Simulation summary

Formula	Space group	Case	Functional	Density of electronic states g(E) within roughly 0.4 eV on either side of the Fermi level [states/eV per atom]
trigonal ZrNb2MoN4	P3m1, no. 156	neutral interstitial N (N_i), cell size N_atoms = 32	HSE06	0.235